DFT results

1. SnGe2STe2 (010) surface [Cm], slab thickness = 6.3 Å: WC (remark: doubtful: it includes the strain energy of another functional's geometry) γ_surf 0.5 J m-2
2. Pt2GeSi (100) surface [Pmma], slab thickness = 7.5 Å: PBEsol (remark: doubtful: it includes the strain energy of another functional's geometry) γ_surf 1.0 J m-2
3. AuPdSn2 (11-20) surface [P-3m1], slab thickness = 6.3 Å: PET-MAD-S 1.6 (machine-learned potential) γ_surf 0.9 J m-2
4. PbSb2O6-type strontium metaantimonate (10-11) surface [P-31m], slab thickness = 10.5 Å: LDA (remark: doubtful: it includes the strain energy of another functional's geometry) γ_surf 1.1 J m-2
5. La2Ni2In (100) surface [P4/mbm], slab thickness = 7.5 Å: PBEsol γ_surf 1.2 J m-2
6. NbPS (001) surface [Immm], slab thickness = 12.0 Å: PET-OMAD-S (machine-learned potential) γ_surf 1.4 J m-2
7. TaMoO4 (001) surface [P2_1/c], slab thickness = 7.4 Å: PBE γ_surf 1.1 J m-2
8. rock-salt magnesium monosulfide (001) surface, slab thickness = 10.4 Å: MACE-MPA-0+D3(BJ) (machine-learned potential) γ_surf 0.7 J m-2